Relaxed structures from a DFT study of a Si vacancy near the interface of SiO2 on 4H-SiC(1-100)

They can include metastable forms and reference structures, such as a clean host or a free molecule. Learned potentials proposed many of the starting structures, and made any amorphous part.

A periodic cell (C160H8O138Si223, charge -3, net moment 1 μB), relaxed in HSE06:
529
Lattice="12.3112 10.0772 0 -12.3112 10.0772 0 -0.1149 0.7693 25.09" pbc="T T T"
C 4.6 7.43 0.148
Si -4.672 5.165 0.204
Si 1.599 5.315 0.237
C -4.538 7.067 0.216
C 7.748 7.067 0.233
C -7.69 7.19 0.173
C 1.521 7.212 0.229
H -9.254 10.04 0.2
H 3.029 10.044 0.215
Si -4.771 15.232 0.248
Si 4.54 15.356 0.194
Si 1.486 15.374 0.34
C 1.501 17.261 0.257
Si -1.526 5.147 0.353
C -1.553 7.038 0.371
Si -1.569 15.22 0.382
C -1.569 17.113 0.376
Si 6.112 7.762 1.025
Si 3.083 2.797 1.078
C -3.136 4.547 1.135
C 0.038 4.545 1.138
Si -9.242 7.766 1.144
Si -6.13 7.773 1.074
Si 3.13 7.774 1.095
Si 3.037 12.86 1.147
C 6.089 14.661 1.073
Si -3.097 2.702 1.244
Si 0.029 2.662 1.157
Si 9.2 7.748 1.207
Si -3.076 7.754 1.208
Si 0.008 7.76 1.166
C -9.248 9.626 1.218
C -6.124 9.643 1.192
C -3.101 9.642 1.206
C -0.068 9.646 1.217
C 3.024 9.666 1.247
C 6.198 9.692 1.174
C 9.21 9.657 1.201
Si -0.013 12.737 1.186
Si -6.193 12.815 1.176
Si 6.12 12.773 1.163
C -6.128 14.589 1.211
C -3.14 14.623 1.159
C 0.002 14.622 1.196
C 3.047 14.758 1.201
Si -0.032 17.838 1.189
C -0.06 19.713 1.208
C 2.904 4.604 1.31
Si -3.128 12.785 1.259
C 1.556 2.077 2.033
Si -10.795 10.279 2.049
Si -7.698 10.292 2.037
Si 4.607 10.276 2.017
C -7.74 12.167 2.026
C 4.567 12.189 2.019
C -1.537 2.087 2.08
Si -4.624 10.264 2.115
Si -1.575 10.266 2.111
Si 1.503 10.288 2.063
Si 7.676 10.279 2.094
Si 10.739 10.268 2.101
C -4.645 12.127 2.108
C -1.555 12.159 2.097
C 1.531 12.184 2.056
C 7.664 12.181 2.09
Si -6.186 5.22 2.887
Si -3.109 5.213 2.917
Si 0.014 5.201 2.919
Si 6.124 5.203 2.855
C -6.15 7.115 2.874
C -0.007 7.104 2.937
C 3.074 7.15 2.923
C 6.158 7.122 2.864
Si -3.133 15.283 2.93
C 3.067 17.216 2.934
Si 3.084 5.267 2.966
C -3.089 7.107 2.96
Si -0.022 15.281 2.962
Si 3.057 15.331 2.961
C -3.092 17.187 2.966
C -0.016 17.182 2.954
Si -1.545 2.708 3.832
Si 1.538 2.714 3.801
C -4.649 4.6 3.812
C -1.557 4.595 3.809
C 4.604 4.602 3.84
Si -4.631 7.735 3.821
Si -1.54 7.731 3.83
Si 1.54 7.747 3.809
Si 4.624 7.748 3.769
Si 7.66 7.732 3.803
Si -7.694 7.757 3.791
C -10.797 9.634 3.833
C -7.702 9.638 3.822
C 1.506 9.641 3.841
C 4.609 9.647 3.814
Si -7.725 12.798 3.791
Si -4.645 12.796 3.837
Si -1.561 12.785 3.848
Si 1.521 12.791 3.827
Si 4.585 12.787 3.8
Si 7.673 12.789 3.836
C -1.569 14.671 3.837
C 4.599 14.68 3.818
Si -1.56 17.811 3.838
Si 1.522 17.828 3.827
C 1.523 4.602 3.865
C -4.628 9.614 3.872
C -1.562 9.62 3.87
C 7.684 9.63 3.857
C 10.752 9.624 3.863
C -4.642 14.679 3.86
C 1.524 14.681 3.858
Si -0.017 0.19 4.72
C -0.01 2.085 4.714
Si -9.25 10.269 4.698
Si -6.174 10.271 4.712
Si -3.095 10.262 4.741
Si -0.019 10.263 4.728
Si 3.062 10.261 4.693
Si 6.136 10.264 4.702
Si 9.215 10.262 4.73
C -9.253 12.159 4.708
C -6.186 12.159 4.704
C -3.096 12.156 4.739
C -0.018 12.162 4.726
C 3.056 12.162 4.707
C 6.128 12.163 4.696
C 9.221 12.162 4.723
Si -4.639 5.228 5.586
Si -1.557 5.226 5.585
Si 1.514 5.229 5.617
Si 4.603 5.229 5.585
C -7.704 7.124 5.583
C -4.633 7.117 5.602
C -1.553 7.117 5.612
C 1.52 7.125 5.611
C 4.608 7.128 5.582
C 7.678 7.123 5.601
Si -4.635 15.305 5.599
Si -1.566 15.304 5.604
Si 1.514 15.308 5.623
Si 4.599 15.306 5.586
C -1.555 17.196 5.619
C 1.52 17.201 5.617
Si -3.088 2.707 6.486
Si -0.022 2.71 6.476
C -3.093 4.597 6.481
C -0.036 4.599 6.506
C 3.06 4.6 6.507
Si -9.244 7.746 6.482
Si -6.168 7.749 6.473
Si -3.091 7.745 6.487
Si -0.019 7.743 6.497
Si 3.069 7.742 6.474
Si 6.141 7.745 6.468
C -9.255 9.633 6.485
C -6.171 9.633 6.49
C -3.088 9.632 6.515
C -0.024 9.632 6.508
C 3.055 9.634 6.483
C 6.14 9.636 6.484
C 9.224 9.636 6.507
Si -9.259 12.788 6.464
Si -6.178 12.787 6.456
Si -3.092 12.788 6.497
Si -0.027 12.786 6.487
Si 3.051 12.783 6.468
Si 6.134 12.782 6.454
C -6.179 14.673 6.485
C -3.089 14.676 6.509
C -0.033 14.676 6.51
C 3.062 14.675 6.503
C 6.131 14.671 6.469
Si -3.099 17.823 6.487
Si -0.024 17.823 6.501
C -0.02 19.71 6.501
Si 4.597 10.26 7.346
C -7.715 12.157 7.331
C 4.597 12.157 7.327
C -1.55 2.091 7.397
C 1.506 2.082 7.36
Si -10.796 10.266 7.369
Si -7.714 10.265 7.351
Si -4.631 10.267 7.37
Si -1.551 10.268 7.397
Si 1.516 10.263 7.371
Si 7.679 10.265 7.362
Si 10.76 10.269 7.389
C -4.639 12.159 7.361
C -1.551 12.167 7.408
C 1.506 12.158 7.362
C 7.674 12.16 7.352
C -6.161 7.118 8.248
C 6.149 7.119 8.248
Si -6.182 15.304 8.235
Si 6.13 15.304 8.229
Si -3.094 5.23 8.254
Si -0.046 5.227 8.277
Si 3.059 5.225 8.278
C -3.093 7.122 8.27
C -0.033 7.12 8.29
C 3.066 7.12 8.273
Si -3.093 15.308 8.269
Si -0.045 15.305 8.284
Si 3.06 15.302 8.28
C -3.093 17.202 8.272
C -0.031 17.198 8.293
C 3.068 17.196 8.274
Si 1.493 2.7 9.119
C -4.648 4.597 9.093
Si -7.683 7.734 9.138
Si 1.518 7.744 9.147
Si 4.626 7.732 9.136
Si 7.679 7.75 9.143
Si -4.629 7.75 9.146
C -7.709 9.617 9.122
C -4.624 9.635 9.147
C 4.601 9.617 9.119
C 7.686 9.636 9.139
Si -7.713 12.785 9.073
Si -4.642 12.788 9.118
Si 1.493 12.775 9.122
Si 4.6 12.783 9.071
Si 7.671 12.786 9.111
C -4.648 14.675 9.105
Si 1.519 17.822 9.15
Si -1.553 2.715 9.177
C -1.58 4.607 9.212
C 1.492 4.589 9.151
C 4.613 4.596 9.173
Si -1.575 7.75 9.179
C -10.803 9.631 9.155
C -1.549 9.639 9.18
C 1.506 9.631 9.157
C 10.763 9.64 9.173
Si -1.553 12.793 9.185
C -1.576 14.685 9.224
C 1.495 14.666 9.153
C 4.615 14.672 9.167
Si -1.575 17.828 9.179
C -9.254 12.125 9.909
C 3.06 12.124 9.908
Si -9.246 10.229 10.002
Si 3.066 10.227 10.001
Si -6.177 10.267 9.986
Si -3.089 10.277 10.042
Si 6.134 10.265 9.98
Si 9.221 10.276 10.031
C -6.198 12.149 9.957
C 6.116 12.148 9.951
C -3.11 12.16 10.023
C 9.201 12.159 10.014
C -0.009 2.099 10.104
Si -0.017 10.272 10.081
C -0.008 12.176 10.108
Si -0.017 20.349 10.075
Si -4.658 5.235 10.835
Si -4.66 15.313 10.843
Si 1.481 5.236 10.91
C -7.641 7.114 10.928
C -4.627 7.135 10.934
C 1.519 7.127 10.929
C 4.667 7.114 10.927
C 7.683 7.135 10.93
Si 1.485 15.313 10.913
C 1.522 17.203 10.931
Si 4.648 5.22 10.975
Si -1.594 5.257 11.011
C -1.599 7.152 10.991
Si -1.593 15.335 11.022
Si 4.652 15.298 10.971
C -1.597 17.229 10.991
Si -9.274 12.778 11.601
Si 3.04 12.777 11.599
C 3.032 4.588 11.738
C 6.141 9.68 11.749
Si -6.241 12.755 11.703
Si 6.072 12.752 11.698
C 3.038 14.665 11.737
C -3.191 4.565 11.779
Si 3.111 7.695 11.766
Si -6.132 7.807 11.823
Si -0.029 7.763 11.802
Si 6.177 7.806 11.818
C -9.234 9.569 11.789
C 3.077 9.569 11.789
C -6.17 9.681 11.755
C -3.087 9.698 11.834
C 9.222 9.697 11.821
Si -3.1 12.766 11.789
Si 9.212 12.763 11.781
C -3.192 14.646 11.791
C 6.211 14.625 11.846
Si -0.028 17.838 11.803
Si 3.114 17.773 11.767
Si -0.012 2.752 11.913
C -0.048 4.649 11.922
Si -3.135 7.822 11.867
C -0.016 9.627 11.883
Si -0.01 12.829 11.916
C -6.103 14.627 11.853
C -0.043 14.726 11.93
Si -3.137 17.899 11.858
C -0.015 19.702 11.873
C 1.615 2.052 12.642
Si -7.717 10.283 12.641
Si 4.596 10.28 12.638
C 1.618 12.13 12.643
C -7.796 12.173 12.586
C -4.706 12.2 12.629
C 4.518 12.17 12.582
C 7.606 12.199 12.624
C -1.574 2.083 12.704
Si -10.741 10.224 12.677
Si 1.573 10.224 12.682
Si -4.66 10.335 12.659
Si 7.651 10.332 12.653
C -1.572 12.166 12.709
Si -1.547 10.294 12.786
Si 10.761 10.287 12.769
O -3.618 4.942 13.133
O -3.622 15.014 13.147
O 3.274 6.922 13.22
O 3.285 17 13.221
O -0.076 7.104 13.303
O -0.074 17.176 13.305
Si 2.976 5.335 13.438
O 6.385 7.504 13.447
Si 2.988 15.411 13.436
O -5.923 7.509 13.454
O -3.34 7.571 13.5
Si -5.165 14.518 13.514
Si 7.153 14.52 13.504
O -3.341 17.643 13.488
Si 0.07 5.509 13.606
Si 0.083 15.583 13.613
H -1.641 2.468 13.73
H -1.637 12.555 13.734
O 2.117 2.523 13.925
O 2.122 12.607 13.923
O -4.998 12.907 13.869
O 7.318 12.91 13.863
H -7.678 9.832 14.047
H 4.638 9.832 14.044
Si -8.556 12.858 14.116
Si 3.76 12.856 14.112
O 1.551 5.248 14.181
O -10.591 9.721 14.211
O -4.701 9.732 14.176
O 1.729 9.731 14.217
O 7.612 9.725 14.168
O 1.566 15.329 14.185
O 3.983 4.405 14.318
Si -4.653 8.106 14.326
Si 7.657 8.098 14.314
O 10.802 9.798 14.332
O 3.997 14.48 14.314
O -1.494 9.84 14.364
O -5.686 5.11 14.842
O -0.945 5.107 14.792
O -5.706 15.178 14.849
O -0.914 15.169 14.814
O -8.132 12.171 15.487
O 4.177 12.164 15.483
O 2.791 7.757 15.732
Si 1.762 9.013 15.662
O 2.773 17.825 15.738
Si 1.745 19.084 15.655
O -4.658 7.835 15.918
O 7.658 7.813 15.901
Si -1.13 9.421 15.891
O 0.224 18.593 15.939
Si -1.138 19.48 15.861
O 0.234 8.54 15.95
O -1.329 3.095 16.401
Si -1.009 4.679 16.352
O -7.265 6.413 16.425
O 5.071 6.431 16.443
Si -0.98 14.756 16.378
Si -6.232 15.242 16.374
Si 6.078 15.242 16.357
O -1.288 13.17 16.453
O -2.358 8.68 16.602
O -2.361 18.759 16.597
O -10.044 10.102 16.74
O 11.527 10.709 16.709
Si -8.343 7.531 16.823
Si 3.978 7.54 16.833
O 2.279 10.105 16.751
O -0.808 10.7 16.801
Si -8.162 12.921 16.925
Si 4.18 12.913 16.918
O 5.463 13.867 16.943
O -6.893 13.893 16.968
O 2.869 3.802 17.107
O 0.405 4.921 17.124
O -2.231 5.426 17.081
O -7.705 9.027 17.078
O 4.618 9.037 17.081
O 2.94 13.93 17.115
O -2.199 15.511 17.094
O -4.929 5.298 17.244
Si 8.494 8.349 17.223
Si -3.81 8.358 17.239
O 0.44 15.001 17.156
O -4.9 15.325 17.231
Si -0.703 2.028 17.445
Si -0.624 12.112 17.483
Si -8.738 10.148 17.712
Si 3.583 10.143 17.73
O 0.925 12.499 17.724
O 0.816 2.438 17.798
Si 1.461 3.926 17.882
O 7.752 9.631 17.923
O -8.145 11.64 17.921
O 4.17 11.646 17.927
Si 1.52 13.999 17.863
Si -3.554 5.525 18.006
O -4.539 9.641 17.962
Si -3.538 15.596 18.007
O 3.238 7.117 18.204
O 3.248 17.182 18.211
O -3.649 7.138 18.327
O -3.655 17.207 18.31
O -1.501 2.042 18.834
O -1.288 12.226 18.937
O -3.512 4.349 19.135
O -3.463 14.433 19.142
O -9.142 9.593 19.175
O 3.182 9.587 19.189
O 1.745 4.383 19.387
O 1.793 14.404 19.396
Si -4.32 10.211 19.508
Si 7.937 10.182 19.481
Si -9.005 8.018 19.555
Si 3.306 8.001 19.572
O -2.754 9.793 19.642
O 9.503 9.755 19.641
O 7.763 11.852 19.725
O -4.453 11.867 19.786
O 4.773 7.744 20.154
O -7.534 7.776 20.158
Si -3.803 13.344 20.336
Si 8.431 13.304 20.291
Si -1.199 2.123 20.433
O 2.015 7.62 20.418
O -0.658 8.172 20.372
O 6.936 9.293 20.413
O 2.035 17.699 20.433
O -0.665 18.228 20.375
O -5.34 9.314 20.451
Si -1.065 12.251 20.545
O -0.052 3.155 20.769
Si -1.672 9.38 20.772
Si -1.711 19.433 20.758
Si 1.067 4.313 20.876
Si 1.187 14.42 20.9
O 11.46 10.716 20.985
O 0.167 13.173 21.021
O -2.566 2.702 21.063
O 0.323 5.759 21.074
Si 0.58 7.353 21.096
Si -6.237 8.076 21.075
Si 6.043 8.067 21.103
O -0.82 10.736 21.056
O -2.441 12.887 21.089
O 0.381 15.822 21.069
Si 0.581 17.432 21.084
O -5.422 6.681 21.245
O 6.889 6.697 21.286
O -4.572 14.273 21.433
O 7.7 14.269 21.413
O 2.074 3.842 22.003
O -2.677 8.98 21.961
O 9.641 8.965 21.977
O 2.416 14.227 21.968
Si -4.553 5.65 22.167
Si -4.589 15.725 22.217
O -3.113 6.43 22.333
O -3.121 16.497 22.344
O -6.844 8.361 22.53
O 5.468 8.491 22.513
O 0.62 7.957 22.573
O 0.641 17.982 22.582
O 4.249 5.089 22.954
Si -2.962 7.883 23.081
O -9.368 8.978 23.145
O 2.933 9.085 23.075
Si -2.978 17.94 23.094
Si 2.9 4.467 23.315
Si 2.74 14.589 23.52
Si 1.445 8.83 23.646
Si -7.831 8.948 23.646
O -5.008 5.473 23.724
Si 4.462 9.026 23.658
O -11.551 10.296 23.697
O 0.756 10.331 23.7
O 4.978 10.627 23.689
Si 1.413 18.874 23.668
O -7.32 10.495 23.778
O -4.965 15.517 23.769
O 4.092 15.497 23.772
O 1.67 5.491 23.85
O -4.333 8.221 23.922
O 7.983 8.225 23.941
O 10.502 10.944 23.913
O -4.648 10.965 23.897
O -1.813 10.954 23.923
O 7.665 11.002 23.879
O 1.462 15.508 23.928
H -1.633 5.509 24.028
O -1.689 8.109 24.052
H -1.613 15.572 24.06
O -1.683 18.17 24.055
Si -0.322 1.041 24.583
O 2.905 3.289 24.562
Si -0.323 11.126 24.595
Si -6.12 11.211 24.599
Si 6.177 11.226 24.564
Si -3.233 11.289 24.64
Si 9.08 11.286 24.626
O 2.856 13.348 24.589
O -0.087 2.65 24.779
O -0.091 12.746 24.797
O -6.305 12.797 24.806
O 6.005 12.848 24.768
O 9.108 12.909 24.837
O -3.213 12.902 24.852
